Computed values

We ran r2SCAN on GeSSe [I212121] and found that its Debye temperature (elastic) is 217.4 K.

When CsPbSbBr6 [No. 149] is calculated with r2SCAN0, the calculated min. direct gap is 4.385 eV.

We ran HSE06 on niobium chromium silicide (NbCr2Si) [No. 40] (in the unit cell of Ta2NbSi) and found that its net spin moment is 1.3 μB/atom.

When magnesium lead iodide (MgPb2I6) [No. 12] is calculated with PBEsol+D3(BJ), the calculated min. direct gap is 2.584 eV.